Simulation summary

1. Mn3FeP4 (Pm): r2SCAN meta-GGA magnetic moment per atom 0.0 μB per atom
2. monoclinic As2 Au2 Na1 Rb3 (Pm): r²SCAN+rVV10 shifted to the HSE06 gap computed energy difference ΔE (absorption onset minus band gap) 0.36 eV, direct optical absorption onset E_onset at 10 μm⁻¹ 2.17 eV, direct absorption coefficient at 589 nm 7.5 per μm, ideal PCE at 0.5 μm absorber thickness (direct transitions only) 23.9 %